| compound | space group | case | theory | result |
|---|---|---|---|---|
| AgCu2I4 | P-42m | at 1 GPa | PBEsol+D3(BJ) | density of states within about 0.2 eV of the Fermi level 0.735 states/eV per atom |
| SnTa2Se4 | C2/m | - | BEEF-vdW | density of states within about 0.2 eV of the Fermi level 0.421 states/eV per atom |
| Mg₂AlSi₂ | Immm, orthorhombic | +1.6% [010] uniaxial strain | v2-sregTM | density of states within about 0.2 eV of the Fermi level 0.352 states/eV per atom |
| Co₃Si | Pm3̄m, cubic | - | DFT-PBEsol | density of states within about 0.2 eV of the Fermi level 1.376 states/eV per atom; mean Fermi velocity 1.929 10⁵ m/s; spin polarisation near the Fermi level -33.88 %; shear modulus (Hill average) 135.2 GPa; Young's modulus (Hill average) 346.4 GPa; elastic constant C11 379.0 GPa |
| Pd₂CuGa | P4/mmm, tetragonal | - | DFT (LDA) | density of states within about 0.2 eV of the Fermi level 0.187 states/eV per atom; mean Fermi velocity 6.092 10⁵ m/s |
| Mg2Ge2Se3Te3 | Cm | +2% biaxial strain in the (001) plane | DFT (LDA) | density of states within about 0.2 eV of the Fermi level 0.100 states/eV per atom |
| HfVMoGa₄ | I4̄m2, tetragonal | - | DFT-PBEsol | density of states within about 0.2 eV of the Fermi level 0.539 states/eV per atom |
| Rb2AgF5 | P4/mmm | -0.5% uniaxial strain along [100] | DFT (r2SCAN) | density of states within about 0.2 eV of the Fermi level 0.646 states/eV per atom; energy relative to the unstrained cell 0.145 meV/atom; uniaxial stress, positive in tension -0.165 GPa |